DFT results

- a-Al₂O₃/a-InGa₃Zn₂O₈ interface with a nearby oxygen vacancy, distance from interface 1 into the amorphous InGa₃Zn₂O₈: 2.6 Å: r2SCAN meta-GGA (remark: one site in one model; a metastable level in HSE06; the glass itself may hold the carrier; the same calculation in HSE06 missed its lab check) transition level above valence band of amorphous InGa3Zn2O8 (+1/0) 1.20 eV
- an O vacancy near the interface of amorphous HfO2 on amorphous InGa3Zn2O8, 0.9 Å into the amorphous HfO2 from interface 2, at a site bonded to 2 Hf + 1 Zn: TASK (remark: one site in one model; one charge is only metastable; not converged with the cell's size; a lower structure may be missing; the same calculation in HSE06 missed its lab check) transition level above valence band of amorphous InGa3Zn2O8 (+2/+1) 2.99 eV